{"formula": "Ti₃Co₂NiCuIn", "sg": "Pmm2", "xc": "r2SCAN meta-GGA", "remark": "the magnetic order is undecided", "total magnetic moment per atom [μB/atom]": 0.00}
{"formula": "Bi₂GeSe₅", "sg": "Pnma", "xc": "r2SCAN meta-GGA", "total magnetic moment per atom [μB/atom]": 0.00}
{"formula": "Ga₂SiTe₅", "sg": "C2/m", "xc": "r2SCAN+rVV10", "total magnetic moment per atom [μB/atom]": 0.00}
{"formula": "YFeAlSi₂", "sg": "P3m1", "xc": "r2SCAN meta-GGA", "total magnetic moment per atom [μB/atom]": 0.00}
{"formula": "Ti₂(CN₂)N₂", "sg": "P-3m1", "xc": "r2SCAN+rVV10", "total magnetic moment per atom [μB/atom]": 0.00}
{"formula": "V₂FeIr", "sg": "Pmmm", "xc": "r2SCAN meta-GGA", "remark": "the magnetic order is undecided", "total magnetic moment per atom [μB/atom]": 0.70}
{"formula": "Ge₂SiS₆", "sg": "R-3m", "xc": "r2SCAN+rVV10", "total magnetic moment per atom [μB/atom]": 0.00}
{"formula": "Th₂BeSi₃", "sg": "Fmmm", "xc": "r2SCAN meta-GGA", "total magnetic moment per atom [μB/atom]": 0.00}
{"formula": "Y₂ZnNiSe₅", "sg": "Cm", "xc": "r2SCAN+rVV10", "remark": "the magnetic order is undecided", "total magnetic moment per atom [μB/atom]": 0.07}
{"formula": "MnCoAl", "sg": "Cmcm", "xc": "r2SCAN meta-GGA", "total magnetic moment per atom [μB/atom]": 0.00}
{"formula": "delafossite copper indium oxide", "xc": "r2SCAN meta-GGA", "total magnetic moment per atom [μB/atom]": 0.00}
{"formula": "chalcopyrite-type zinc silicon phosphide", "xc": "LAK", "total magnetic moment per atom [μB/atom]": 0.00}